Computed values

glassy InGaZnO4, reaction Ga-O + H2O → Ga-OH + H-O of one molecule with one Ga-O bond, averaged over 3 representative bonds / r2SCAN+rVV10 (remark: this method missed its lab check on reaction energies; a learned potential made the glass; the search is unsure in glasses with a metal; many such bonds gave no path; at some sites the attacked bond doesn't fully break; at some sites it includes a lasting rearrangement of the glass) / reaction energy ΔE referenced to the isolated molecule and the bare glass, negative if favorable: 0.48 eV
wurtzite aluminum nitride [P63mc], Y-for-Al substitution, spin-polarized, total moment 1 μB at charge state +1 and 0 μB at charge state 0 / HSE06 + one-dimensional multiphonon theory (remark: such values missed their lab check badly, and real capture can be far faster) / hole-capture cross section of the 0 charge state at 300 K, direct multiphonon process: 1.7e-17 cm² / hole-capture cross section of the 0 charge state at 150 K, direct multiphonon process: 4.9e-18 cm² / hole-capture cross section of the 0 charge state at 450 K, direct multiphonon process: 3.5e-17 cm² / direct multiphonon hole capture coefficient at 300 K for the defect in charge state 0: 1.6e-10 cm³/s / activation energy of the hole capture cross section near 300 K for charge state 0: 0.05 eV
Hacac adsorbed on Co/Si-terminated CoSi2(110), Hacac: acetylacetone (enol) / rev-vdW-DF2 (remark: this method missed its lab check) / Ead (negative = bound): -1.58 eV / ΔE_form with CH4, H2O and H2 gases as the energy reference: 3.72 eV
niobium nitride (NbN) [P-6m2], Ga in an interstitial position / optB86b-vdW on r2SCAN geometries (remark: not checked against measurements) / heat of solution of Ga from bulk gallium: 9.54 eV
zircon-type hafnium silicate, defect pair of a N-for-O substitution and a Ti-for-Hf substitution, defect charge of -1 / r2SCAN meta-GGA (remark: such values missed their lab check) / average change in oxygen 1s binding energy from its perfect-crystal value for 2 atoms 3.3 Å from the defect center (initial-state approximation): -0.29 eV / Si 2p EB(defective) − EB(pristine) in the initial-state picture for an atom 3.4 Å from the defect centre: -0.51 eV / O 1s EB(defective) − EB(pristine) in the initial-state picture for an atom 3.4 Å from the defect centre: -0.36 eV / average change in oxygen 1s binding energy from its perfect-crystal value for 2 atoms 3.5 Å from the defect center (initial-state approximation): -0.33 eV
perfect crystal of fcc Cu, tensile test along the (-1-15) normal at 0 K with fixed in-plane lattice parameters and no shear, slip prevented by using the smallest cell, tension taken as positive / GGA-PBEsol / normal stress σ at a strain of 18%: 22.4 GPa / normal stress σ at a strain of 21%: 23.8 GPa / normal stress σ at a strain of 24%: 24.7 GPa / normal stress σ at a strain of 27%: 25.2 GPa / normal stress σ at a strain of 30%: 25.5 GPa / normal stress σ at a strain of 33%: 25.6 GPa
amorphous In-Zn-O with In:Zn = 5:1, O atom (bonded to 3 In and 1 Zn; 4.00 Å from the defect) at an O vacancy holding one H (charge -1; as H on metal; the missing O was bonded to 4 In; nearest metals In at 1.9 Å, In at 2.0 Å, In at 2.3 Å, In at 2.9 Å and Zn at 3.7 Å) / HSE06 on r2SCAN geometries (remark: such values missed their lab check; a learned potential made the glass; it may ionize in a larger cell; metals trap two of the electrons, and in HSE06 such forms are almost never as stable as charge +1; the sign means little, as η is near 1) / C_Q (e²qQ/h) of ¹⁷O: -1.86 MHz
clean (1-102) facet of α-phase Al2O3, ordered monolayer of the alcohol C12H26O (R-OH → RO* + H*, R = dodecyl, H* on a surface anion) / r2SCAN+rVV10 on rev-vdW-DF2 geometries (remark: this kind of calculation missed its lab check) / grafting density σ with the lower energy per molecule (tested at 2.74 and 4.11): 4.11 molecules/nm²
dissociation of adsorbed O3 into O2* and O* on Ru(10-15) bearing 2.2 trimethylenemethane per nm², 1.35 nm² cell, tmm: trimethylenemethane / RPBE//rev-vdW-DF2 (remark: the layer rearranges into a lower form than its reference; an adsorbed state may be short-lived; it may split as it lands; the layer has a lower arrangement that the search missed; the layer rearranges into a higher form than its reference, and a lower one may exist; the search may have missed a lower arrangement of the layer; the barrier may be far too high, as the top wasn't joined to the reactant; no saddle, as the path falls straight to the products; further bonds break past the saddle) / E_max(proposed path) − E(separately adsorbed products): 4.13 eV
antipolar o-ZrO2 (Pbca) with 6.25% La cation substitution compensated by 1.56% vacancies on the O sublattice, film constrained in plane to the (001) net of the polar phase, biaxially strained by 0%, own lowest-energy orientation, alloy modeled by one Zr30La2O63 SQS / r2SCAN+rVV10 (remark: not checked against measurements) / shortest axis of the pseudocubic unit cell: 5.087 Å / pseudocubic lattice parameter bpc, with apc ≤ bpc ≤ cpc: 5.115 Å / max(apc, bpc, cpc): 5.300 Å
glassy GeO2, one H2O molecule / transition-state theory on r2SCAN+rVV10 (remark: not checked against measurements; a learned potential made the glass; uncertain by an order of magnitude or more; a real film may be far more permeable; in some cells what the saddle joins is unconfirmed, or one of the path's saddles is unconfirmed, so the barrier may be too low, or a lower path may be missing, or the gas only turns or shifts at the saddle) / log10 P (P in mol m⁻¹ s⁻¹ Pa⁻¹, dilute gas, 200 °C, median of 5 cells): -14.1 / log10 P (P in mol m⁻¹ s⁻¹ Pa⁻¹, dilute gas, 400 °C, median of 5 cells): -14.4
a-HfO2 on a-In3GaZn2O8, Ga atom (bonded to 5 O at 1.88 to 2.05 Å; 3.1 Å from the defect's centre; 3.5 Å into the amorphous In3GaZn2O8 from the interface) at an O vacancy with added 2 H (charge +4; 2.1 Å into the amorphous In3GaZn2O8 from the interface) in a stack / PBEsol ΔSCF on HSE06 geometries (remark: atoms' shifts narrowly missed their lab check; one small model of the interface; includes a wider rearrangement of the stack; the passivant doesn't stay bonded at the defect) / Ga 2p chemical shift relative to the same atom in the absence of the defect: 0.62 eV / Ga 2p initial-state shift referenced to the same atom without the defect: 0.64 eV / final-state contribution to the Ga 2p core-level shift relative to the same atom without the defect: -0.02 eV